Si3Ge (P-4m2) doped with titanium to 7.5×10²⁰ cm⁻³ (2.08% of the silicon sites), ordered alloy, periodic array of neutral dopants, site beside 2 Si and 2 Ge, at the undoped r2SCAN lattice, no spin-orbit coupling by HSE06 on r2SCAN geometries (remark: not checked against measurements) => host-band free-carrier density normalised to the dopant density 0.00, calculated E_g (undoped host) 0.908 eV, energy separation of filled and empty bands in the doped crystal at the calculated k-points 1.069 eV
AlN (P63mc) with C on 2.78% of the Al sites (1.3×10²¹ cm⁻³), periodic array of neutral dopants, at the undoped r2SCAN lattice, site symmetry m, no spin-orbit coupling by r2SCAN (remark: not checked against measurements; one dopant per cell can't show mixed charge states) => host-band free-carrier density normalised to the dopant density 0.00
Si3Ge (P-4m2) doped with nitrogen to 3.8×10²⁰ cm⁻³ (1.04% of the silicon sites), ordered alloy, periodic charge-neutral dopants, site bordering 4 Si, lattice of the undoped alloy from r2SCAN, site point group m, no spin-orbit coupling by r2SCAN (remark: not checked against measurements; another form is close in energy, and other methods may prefer it; one dopant per cell can't show mixed charge states) => host-band free-carrier density normalised to the dopant density 0.00
P6₃mc phase of ZnO with 1.39% of its zinc atoms replaced by beryllium (5.9×10²⁰ cm⁻³), periodically repeated neutral dopants, lattice constants fixed at the undoped r2SCAN values, no SOC by r2SCAN (remark: not checked against measurements) => host-band free-carrier density normalised to the dopant density 0.00
3C-SiC (F-43m) containing 1.5×10²¹ cm⁻³ of substitutional Ti_Si (3.12% of the Si sublattice), periodically repeated neutral dopants, lattice constants fixed at the undoped r2SCAN values, no SOC by TASK on r2SCAN geometries (remark: not checked against measurements) => host-band free-carrier density normalised to the dopant density 0.00
aluminum-doped 4H-SiC (P6_3mc) with [Al_C] = 3.8×10²⁰ cm⁻³ (0.781% of that sublattice), periodically repeated neutral dopants, k site coordinated by 4 Si, r2SCAN lattice constants of the pristine host, site symmetry 3m, no SOC by LAK on r2SCAN geometries (remark: not checked against measurements; another form is close in energy, and other methods may prefer it; one dopant per cell can't show mixed charge states) => host-band free-carrier density normalised to the dopant density 0.00
In2O3 (Ia-3) with Mo on 3.12% of the In sites (9.5×10²⁰ cm⁻³), periodic array of neutral dopants, site beside 6 O, at the undoped r2SCAN lattice, site symmetry -3, no spin-orbit coupling by TASK on r2SCAN geometries (remark: not checked against measurements; another form is close in energy, and other methods may prefer it; one dopant per cell can't show mixed charge states) => host-band free-carrier density normalised to the dopant density 0.00
2H-WSe2 (P63/mmc) substitutionally doped with rhenium to 5.0×10²⁰ cm⁻³ (3.12% of the tungsten sites), bulk, neutral dopants in a periodic supercell, pristine r2SCAN+rVV10 lattice constants, C2v site symmetry, SOC neglected by r2SCAN on r2SCAN+rVV10 geometries (remark: not checked against measurements; another form is close in energy, and other methods may prefer it; one dopant per cell can't show mixed charge states) => host-band free-carrier density normalised to the dopant density 0.00
Zr_Zn-doped Zn2SnO4 (P4122) at 12.5% site fraction, 3.1×10²¹ Zr/cm³, ordered array of neutral impurities, 4 nearest-neighbor O, pure host's r2SCAN lattice, local symmetry 1, spin-orbit coupling neglected by TASK on r2SCAN geometries (remark: not checked against measurements; the host is distorted throughout the cell; another form is close in energy, and other methods may prefer it; one dopant per cell can't show mixed charge states) => host-band free-carrier density normalised to the dopant density 0.00
2H-MoSe2 (P63/mmc) with Te on 1% of the Se sites (3.2×10²⁰ cm⁻³), bulk layered crystal, periodic array of neutral dopants, at the undoped r2SCAN+rVV10 lattice, no spin-orbit coupling by TASK on r2SCAN+rVV10 geometries (remark: not checked against measurements) => host-band free-carrier density normalised to the dopant density 0.00